copper (Cu) [#225], (111) cleavage through a layer of substitutional Ag on Cu sites, 18.09 Ag atoms/nm² (1 per primitive in-plane cell), charge-neutral supercell, cleaved between atomic layers 2.06 Å apart by RPBE on rescaled r²SCAN geometries (remark: not checked against measurements) => change in rigid work of separation per Ag atom relative to the pure crystal -0.30 eV, maximum traction under rigid separation (estimated at the r2SCAN peak-traction opening) 11.2 GPa, relative change in peak traction compared with the pure crystal, estimated at the r2SCAN peak opening -35.1 %